formula & space group & functional & result & measured \\
\hline
Al6Ca3SrO13 & R3m, no. 160 & rigid-ion Morse (force field) & G_VRH 24.90 GPa; VRH-averaged elastic modulus E 68.60 GPa; ω_max(Γ) of the simulation cell 845.1 cm-1; formation energy referenced to the I-43m phases of Ca4Al6O13 and Sr4Al6O13 2.532 meV/atom & - \\
AuK5Sb2 & R-3m, no. 166 & DFT (PBE) & G_VRH 6.19 GPa; VRH-averaged elastic modulus E 16.52 GPa; elastic stiffness c11 30.68 GPa; elastic stiffness c12 14.01 GPa; elastic stiffness c13 4.18 GPa & - \\
Al6NiRu & P-6m2, no. 187 & PET-OMat-S (machine-learned potential) & G_VRH 45.40 GPa; VRH-averaged elastic modulus E 121.5 GPa; elastic stiffness c11 199.9 GPa; elastic stiffness c12 142.4 GPa; elastic stiffness c13 49.13 GPa; elastic stiffness c33 246.8 GPa & - \\
Ga6AsP3Sb2 & P1 & PET-OMat-S (machine-learned potential) & G_VRH 39.17 GPa; VRH-averaged elastic modulus E 96.34 GPa; ω_max(Γ) of the simulation cell 342.9 cm-1; formation energy referenced to the Imm2 phases of Ga3As2Sb and Ga3P2Sb 1.756 meV/atom & - \\
Al3Rh2Ir & P-3m1, no. 164 & MACE-MPA-0 (machine-learned potential) & G_VRH 105.3 GPa; VRH-averaged elastic modulus E 272.4 GPa; ω_max(Γ) of the simulation cell 306.0 cm-1; formation energy referenced to the Pm-3m phases of IrAl and RhAl -1.798 meV/atom; ν_H 0.293; longitudinal wave speed c_L in a polycrystal 6.071 km/s & - \\
ordered Ga0.5Al0.5Sb0.75As0.25 & Pm, no. 6 & DFT (PBE) & G_VRH 30.93 GPa; VRH-averaged elastic modulus E 77.05 GPa; ω_max(Γ) of the simulation cell 321.4 cm-1; formation energy referenced to the R3m phases of GaAlSb2 and GaAlAs2 17.19 meV/atom; ν_H 0.246; Vickers hardness (empirical model) 4.670 GPa & - \\
InPt4Sb & C2/m, no. 12 & PET-OMAD-S (machine-learned potential) & G_VRH 32.29 GPa; VRH-averaged elastic modulus E 90.56 GPa; ν_H 0.402; longitudinal wave speed c_L in a polycrystal 3.662 km/s; speed of sound (shear waves, polycrystal) 1.480 km/s; Debye characteristic temperature from elastic data 186.7 K & - \\
gray tin (tin) & - & GFN1-xTB (tight binding) & G_VRH 17.58 GPa; VRH-averaged elastic modulus E 47.97 GPa; elastic stiffness c11 74.61 GPa; elastic stiffness c12 50.91 GPa; elastic stiffness c44 22.91 GPa; ν_H 0.364 & C11 = 69 GPa (gray tin, 300 K), C12 = 29 GPa (diamond), C44 = 36.2 GPa (gray tin); Sn (I41/amd): Young's modulus = 45 GPa (293 K); Sn (tetragonal, I41/amd): Poisson's ratio = 0.33 (298 K); Sn (β (tetragonal), I41/amd): shear modulus = 20.6 GPa \\